Simulation summary

r²SCAN gives TaGaAl (space group Cmcm) a principal component of the electric field gradient at the tantalum site of -20.4 ×10²¹ V/m², an asymmetry parameter η of the Ta EFG tensor of 0.68, a magnitude of the Ta quadrupole coupling constant of 1565 MHz, a highest Ta NQR frequency of 319 MHz, a principal component of the electric field gradient at the gallium site of 8.38 ×10²¹ V/m² and an asymmetry parameter η of the Ga EFG tensor of 0.48.
r²SCAN gives MgCuAs (space group P4/nmm) a principal component of the electric field gradient at the magnesium site of -0.39 ×10²¹ V/m², an asymmetry parameter η of the Mg EFG tensor of 0.00, a magnitude of the Mg quadrupole coupling constant of 1.88 MHz, a highest Mg NQR frequency of 0.563 MHz, a principal component of the electric field gradient at the copper site of -0.66 ×10²¹ V/m² and an asymmetry parameter η of the Cu EFG tensor of 0.00.
r²SCAN predicts that LiYSiO4 (space group P2_1/c) has a principal component of the electric field gradient at the lithium site of -0.21 ×10²¹ V/m², an asymmetry parameter η of the Li EFG tensor of 0.15, a magnitude of the Li quadrupole coupling constant of 0.200 MHz, a highest Li NQR frequency of 0.100 MHz, a principal component of the electric field gradient at the yttrium site of 3.64 ×10²¹ V/m² and an asymmetry parameter η of the Y EFG tensor of 0.99.
r²SCAN predicts that Ca3ScSe4 (space group P4/mmm) has a principal component of the electric field gradient at the scandium site of -1.69 ×10²¹ V/m², an asymmetry parameter η of the Sc EFG tensor of 0.00, a magnitude of the Sc quadrupole coupling constant of 9.00 MHz and a highest Sc NQR frequency of 1.93 MHz.
r²SCAN gives Sc2MnZn3 (space group P63/mmc) a principal component of the electric field gradient at the scandium site of 2.46 ×10²¹ V/m², an asymmetry parameter η of the Sc EFG tensor of 0.00, a magnitude of the Sc quadrupole coupling constant of 13.1 MHz, a highest Sc NQR frequency of 2.80 MHz, a principal component of the electric field gradient at the zinc site of -2.58 ×10²¹ V/m² and an asymmetry parameter η of the Zn EFG tensor of 0.55.
r²SCAN predicts that Hf2TiNi4As4 (space group Pm) has a principal component of the electric field gradient at the titanium site of -1.80 ×10²¹ V/m², an asymmetry parameter η of the Ti EFG tensor of 0.86, a magnitude of the Ti quadrupole coupling constant of 10.8 MHz and a highest Ti NQR frequency of 2.12 MHz.
r²SCAN gives Cs2NaFe(CN)6 (space group P2_1/c) a principal component of the electric field gradient at the cesium site of -2.54 ×10²¹ V/m², an asymmetry parameter η of the Cs EFG tensor of 0.88, a magnitude of the Cs quadrupole coupling constant of 0.210 MHz, a highest Cs NQR frequency of 0.041 MHz, a principal component of the electric field gradient at the sodium site of -0.22 ×10²¹ V/m² and an asymmetry parameter η of the Na EFG tensor of 0.82.
r²SCAN predicts that Sc6SbP2S3 (space group C2/m) has a principal component of the electric field gradient at the antimony site of 2.76 ×10²¹ V/m², an asymmetry parameter η of the Sb EFG tensor of 0.32, a magnitude of the Sb quadrupole coupling constant of 36.3 MHz, a highest Sb NQR frequency of 10.7 MHz, a principal component of the electric field gradient at the phosphorus site of 0.30 ×10²¹ V/m² and an asymmetry parameter η of the P EFG tensor of 0.24.
r²SCAN predicts that CsY(SeO3)2 (space group Pa-3) has a principal component of the electric field gradient at the selenium site of -35.1 ×10²¹ V/m², an asymmetry parameter η of the Se EFG tensor of 0.00, a principal component of the electric field gradient at the oxygen site of 13.3 ×10²¹ V/m², an asymmetry parameter η of the O EFG tensor of 0.08, a magnitude of the O quadrupole coupling constant of 8.26 MHz and a highest O NQR frequency of 2.47 MHz.
r²SCAN predicts that Y2Au4Ga3Ge (space group P-4m2) has a principal component of the electric field gradient at the yttrium site of 3.54 ×10²¹ V/m², an asymmetry parameter η of the Y EFG tensor of 0.43, a principal component of the electric field gradient at the germanium site of -4.31 ×10²¹ V/m², an asymmetry parameter η of the Ge EFG tensor of 0.00, a magnitude of the Ge quadrupole coupling constant of 20.4 MHz and a highest Ge NQR frequency of 3.40 MHz.
r2SCAN+U gives LiBiCu2O4 (space group P4/nmm) a principal component of the electric field gradient at the oxygen site of -5.88 ×10²¹ V/m², an asymmetry parameter η of the O EFG tensor of 0.27, a magnitude of the O quadrupole coupling constant of 3.64 MHz and a highest O NQR frequency of 1.08 MHz.
r²SCAN gives Sr4LaO(BO3)3 (space group Cm) a principal component of the electric field gradient at the lanthanum site of -15.1 ×10²¹ V/m², an asymmetry parameter η of the La EFG tensor of 0.16, a magnitude of the La quadrupole coupling constant of 75.4 MHz and a highest La NQR frequency of 16.1 MHz.